1. Rh(PF$_3$) on Rh(211): rev-vdW-DF2 (remark: this method missed its lab check; some starts fell apart, so it may be short-lived) ΔE$_{form}$ (ref. Rh(s), HF(g), PH$_3$(g), H$_2$(g)) -2.78 eV
2. single N$_2$ molecule in an interstitial position in amorphous InGaZnO$_4$ cooled from the melt at 270 K/ps, void-adjacent site where it sits as molecular N$_2$ in charge state 0, one N bonded to In at 2.62 Å and the other to no metal, E$_F$ at the CBM, relative to N$_2$ gas: DD-PBE0 (remark: a learned potential made the glass; not checked against measurements; without dispersion; one site in one model) E$_{form}$, charge state 0 0.63 eV
3. SiBrCl$_2$ adsorbate on the silicon-terminated (112) face of tetragonal-phase WSi$_2$: r2SCAN+rVV10//rev-vdW-DF2 (remark: the same calculation in rev-vdW-DF2 missed its lab check; some starts fell apart, so it may be short-lived) formation energy (gas-phase reference states: HCl, SiH$_4$, HBr, H$_2$) -3.74 eV
4. B_ad on the Co/Si-terminated (100) facet of CoSi: optB88-vdW//rev-vdW-DF2 (remark: the same calculation in rev-vdW-DF2 missed its lab check) reaction energy of formation from gaseous BH$_3$ and gaseous H$_2$ 0.20 eV
5. single N-for-O substitution in an amorphous oxide with cation composition In:Ga:Zn = 1:4:1, O site originally coordinated by two Ga (1.81, 1.87 Å) and one Zn (1.94 Å), Fermi level at the CBM, referenced to ½N$_2$ and ½O$_2$: HSE06 (remark: a learned potential made the glass; not checked against measurements, and a related check on crystals missed; a single hole may be bound too weakly; one site in one model) E$_{form}$, charge state 0 4.71 eV
6. CCHO on Ru(10$\bar{1}$1): rev-vdW-DF2 (remark: this method missed its lab check) energy of formation from CH$_4$(g), H$_2$O(g) and H$_2$(g) 1.67 eV
7. N$_2$ as a molecular interstitial in an amorphous oxide with cation composition In:Ga = 1:2, void-adjacent site where it sits as molecular N$_2$ in charge state 0, one N bonded to In at 2.62 Å and the other to no metal, E$_F$ at the CBM, relative to N$_2$ gas: r2SCAN (remark: a learned potential made the glass; not checked against measurements; without dispersion; one site in one model) E$_{form}$, charge state 0 1.76 eV
8. CH$_3$CHC adsorbed on the Si-terminated Mo$_5$Si$_3$(110) surface: RPBE//rev-vdW-DF2 (remark: the same calculation in rev-vdW-DF2 missed its lab check) reaction energy of formation from gaseous CH$_4$ and gaseous H$_2$ 3.39 eV
9. BI2 adsorbed on Mo(110) precovered with 23.2 B per nm², 1.12 nm² cell: r2SCAN+rVV10//rev-vdW-DF2 (remark: the same calculation in rev-vdW-DF2 missed its lab check on clean surfaces) energy of formation from HI(g), BH$_3$(g) and H$_2$(g) -2.84 eV
10. AlClI adsorbed on Al-terminated θ-CuAl2(001): r2SCAN+rVV10//rev-vdW-DF2 (remark: the same calculation in rev-vdW-DF2 missed its lab check) ΔE$_{form}$ (ref. Al(s), HCl(g), HI(g), H$_2$(g)) -3.25 eV
11. N on O's site in amorphous In-Ga oxide (In:Ga = 1:1), mean over sites, Fermi level at the conduction band minimum, against ½N2 and ½O2: HISS (remark: a learned potential made the glass; not checked against measurements, and a related check on crystals missed) E$_{form}$, charge state +1 5.92 eV, E$_{form}$, charge state -1 3.68 eV
12. single N-for-O substitution in an amorphous oxide with cation composition In:Ga:Zn = 5:1:3, at an O site with original Zn–O bonds of 1.90 and 2.10 Å and In–O bonds of 2.11 and 2.15 Å, E$_F$ at the CBM, referenced to ½N$_2$ and ½O$_2$: HSE06 (relaxed in HSE06) (remark: a learned potential made the glass; not checked against measurements, and a related check on crystals missed; one site in one model) E$_{form}$, charge state +1 5.28 eV, E$_{form}$, charge state -1 4.04 eV